Calculated properties

Within r2SCAN, a neutral Te-site vacancy (next to 3 Ge and 3 Te) in GeSb₂Te₄ [R3̄m] (cell size N_atoms = 28) is found to have an electronic DOS in a window of about ±0.4 eV centered on the Fermi energy of 0.480 states/eV per atom.
Within PBE, the LaRuSi₃(100) surface [I4mm] (6.4 Å slab) is found to have a surface formation energy of 1.26 J/m^2.
A neutral O-site vacancy (site 3 of 3) in F₅Fe₄O₃ [Amm2] (24-atom supercell, elemental reference states) was studied in LDA (remark: doubtful: it includes the strain energy of another functional's geometry), where its energy of formation equals 3.94 eV.
The (100) surface of InCl [Cmcm] (8.6 Å film) was studied in rSCAN (remark: doubtful: it includes the strain energy of another functional's geometry), where its surface formation energy equals 0.14 J/m^2.
A sheet of BiSb3O2S4 was studied in PBEsol+D3(BJ) (remark: doubtful), where its electron affinity equals 3.67 eV.
A free-standing 2D crystal of GaS [R3̄m] (thickness 1 layer) was studied in PBE+D3(BJ), where its ionization energy equals 6.28 eV. As measured, GaS (P63/mmc) has an ionisation energy of 6.5 eV.
the L10 FePt(101) surface [P4/mmm] (6.5 Å slab) was studied in PBEsol, where its electronic DOS in a window of about ±0.2 eV centered on the Fermi energy equals 0.926 states/eV per atom, its spin polarization near the Fermi level equals -50.37 % and its largest atomic spin magnetic moment equals 2.980 μB.
AsB₄In₄N₄P₃ [P3m1] was studied in LDA (remark: doubtful: it includes the strain energy of another functional's geometry), where its enthalpy of formation equals -0.28 eV/atom.